Formula	Space group	Theory	Energy of the lowest plasmon for the best-conducting or the mean polarisation [eV]
LiSrO	P4/nmm	r2SCAN, for the best-conducting or the mean polarisation	2.10